Computed values

| Crystal | Space group | Functional | Remark | Mixing enthalpy with respect to P-6m2 Sr2Br3I and P-6m2 Sr2Cl3I [meV/atom] |
|---|---|---|---|---|
| Sr2BrCl2I | P-6m2 | WC | doubtful: it includes the strain energy of another functional's geometry | 1.428 |
| trigonal Sr2Br2ClI | P3m1 | DFT (LDA) | doubtful: the cell and its end members may not have kept one structure | 8.208 |